DFT results

Calculations on Nb4MoRh (P2/m) with DFT-r2SCAN yield a hyperbolic window width of 0.00 eV and a ⟨ε2^inter⟩ (800–2500 nm) of 73.
Calculations on orthorhombic Sn6AuSr2 (Amm2, no. 38) with DFT-r2SCAN yield a hyperbolic window width of 0.00 eV and a ⟨ε2^inter⟩ (800–2500 nm) of 33.
With DFT-r2SCAN, we obtain for orthorhombic In2RhMg (Cmcm, no. 63) a hyperbolic window width of 0.00 eV and a ⟨ε2^inter⟩ (800–2500 nm) of 38.
Calculations on tetragonal InAgSc2 (P4/mmm, no. 123) with DFT-r2SCAN yield a hyperbolic window width of 0.00 eV and a ⟨ε2^inter⟩ (800–2500 nm) of 24.
Calculations on tetragonal InZn4Ag4 (I4/mmm, no. 139) with DFT-r2SCAN yield a hyperbolic window width of 0.00 eV and a ⟨ε2^inter⟩ (800–2500 nm) of 30.
Calculations on orthorhombic Au6MgSc5 (Immm, no. 71) with DFT-r2SCAN yield a hyperbolic window width of 0.00 eV and a ⟨ε2^inter⟩ (800–2500 nm) of 24.
Calculations on tetragonal Au2IrSc3 (P4/mmm, no. 123) with DFT-r2SCAN yield a hyperbolic window width of 0.00 eV and a ⟨ε2^inter⟩ (800–2500 nm) of 27.
With DFT-r2SCAN, we obtain for tetragonal AlPdMg4 (I422, no. 97) a hyperbolic window width of 0.00 eV and a ⟨ε2^inter⟩ (800–2500 nm) of 58.
With DFT-r2SCAN, we obtain for tetragonal NiTi4Zr (P4/mmm, no. 123) a hyperbolic window width of 0.00 eV and a ⟨ε2^inter⟩ (800–2500 nm) of 52.
With DFT-r2SCAN, we obtain for tetragonal Ga3In4PdBa2 (P-4m2, no. 115) a hyperbolic window width of 0.00 eV and a ⟨ε2^inter⟩ (800–2500 nm) of 34.
Calculations on tetragonal Au2AgCa (P4/mmm, no. 123) with DFT-r2SCAN yield a hyperbolic window width of 0.00 eV and a ⟨ε2^inter⟩ (800–2500 nm) of 28.
With DFT-r2SCAN, we obtain for La3ScMg2 (P4/mmm) a hyperbolic window width of 0.00 eV and a ⟨ε2^inter⟩ (800–2500 nm) of 38.
Calculations on Co4Ni (Immm) with DFT-r2SCAN yield a hyperbolic window width of 0.00 eV and a ⟨ε2^inter⟩ (800–2500 nm) of 37.
Calculations on monoclinic ZnAg5Li6 (C2/m, no. 12) with DFT-r2SCAN yield a hyperbolic window width of 0.00 eV and a ⟨ε2^inter⟩ (800–2500 nm) of 31.
Calculations on orthorhombic Mo4VTi3 (Immm, no. 71) with DFT-r2SCAN yield a hyperbolic window width of 0.00 eV and a ⟨ε2^inter⟩ (800–2500 nm) of 43.
With DFT-r2SCAN, we obtain for hexagonal Ga2CoLa6 (P-62m, no. 189) a hyperbolic window width of 0.00 eV and a ⟨ε2^inter⟩ (800–2500 nm) of 59.
With DFT-r2SCAN, we obtain for tetragonal Ga4Pt3Ca2Ge (P-4m2, no. 115) a hyperbolic window width of 0.00 eV and a ⟨ε2^inter⟩ (800–2500 nm) of 40.
Calculations on Ho2In (P63/mmc) with DFT-r2SCAN yield a hyperbolic window width of 0.00 eV and a ⟨ε2^inter⟩ (800–2500 nm) of 26.
Calculations on orthorhombic Pt2Ba7Na3 (Cmmm, no. 65) with DFT-r2SCAN yield a hyperbolic window width of 0.00 eV and a ⟨ε2^inter⟩ (800–2500 nm) of 23.
With DFT-r2SCAN, we obtain for La6Cu5Ga (Cmmm) a hyperbolic window width of 0.00 eV and a ⟨ε2^inter⟩ (800–2500 nm) of 33.
Calculations on orthorhombic CuMg4La (Pmma, no. 51) with DFT-r2SCAN yield a hyperbolic window width of 0.00 eV and a ⟨ε2^inter⟩ (800–2500 nm) of 47.
With DFT-r2SCAN, we obtain for hexagonal In6Au4Ba (P-6m2, no. 187) a hyperbolic window width of 0.00 eV and a ⟨ε2^inter⟩ (800–2500 nm) of 71.
Calculations on orthorhombic In3Pt4Sr2 (Cmce, no. 64) with DFT-r2SCAN yield a hyperbolic window width of 0.00 eV and a ⟨ε2^inter⟩ (800–2500 nm) of 46.
With DFT-r2SCAN, we obtain for tetragonal Co2BaGeP (I4mm, no. 107) a hyperbolic window width of 0.00 eV and a ⟨ε2^inter⟩ (800–2500 nm) of 23.
Calculations on tetragonal Ga3Ir4Sr2Ge (P-4m2, no. 115) with DFT-r2SCAN yield a hyperbolic window width of 0.00 eV and a ⟨ε2^inter⟩ (800–2500 nm) of 29.
With DFT-r2SCAN, we obtain for orthorhombic AuCa4N2 (Cmcm, no. 63) a hyperbolic window width of 0.46 eV and a ⟨ε2^inter⟩ (800–2500 nm) of 3.6.
With DFT-r2SCAN, we obtain for Y4Pd2Ga5 (P2/m) a hyperbolic window width of 0.00 eV and a ⟨ε2^inter⟩ (800–2500 nm) of 42.
Calculations on orthorhombic Zn2NiAc (Cmcm, no. 63) with DFT-r2SCAN yield a hyperbolic window width of 0.00 eV and a ⟨ε2^inter⟩ (800–2500 nm) of 40.
Calculations on orthorhombic ZnRh6Mg5 (Immm, no. 71) with DFT-r2SCAN yield a hyperbolic window width of 0.00 eV and a ⟨ε2^inter⟩ (800–2500 nm) of 18.
Calculations on CaLaPd10 (Pmmm) with DFT-r2SCAN yield a hyperbolic window width of 0.00 eV and a ⟨ε2^inter⟩ (800–2500 nm) of 36.
Calculations on rhombohedral TaZr3Ca4N8 (R-3m, no. 166) with DFT-r2SCAN yield a hyperbolic window width of 0.00 eV and a ⟨ε2^inter⟩ (800–2500 nm) of 0.37.
With DFT-r2SCAN, we obtain for tetragonal AgSrBa (I4mm, no. 107) a hyperbolic window width of 0.00 eV and a ⟨ε2^inter⟩ (800–2500 nm) of 22.